Compound; Space group; Case; Method; Result
Ti2CoIn; P4/mmm; -; DFT-r2SCAN; formation energy -0.27 eV/atom
GaSn3Sr3; C2/m; Mössbauer hyperfine parameters of 119Sn; DFT-r2SCAN; mean isomer shift against CaSnO3 or SnO2 2.05 mm/s
ZnNiGe2O6; P21/c; -; r²SCAN+U; calculated band gap 2.67 eV
B2TeTi5; I4/mcm; -; DFT-r2SCAN; "field gradient Vzz (B) 0.48 ×10²¹ V/m²; field gradient's asymmetry (B) 0.04; quadrupole coupling size (B) 0.471 MHz; highest NQR line (B) 0.236 MHz; field gradient Vzz (Te) 10.8 ×10²¹ V/m²; field gradient's asymmetry (Te) 0.00"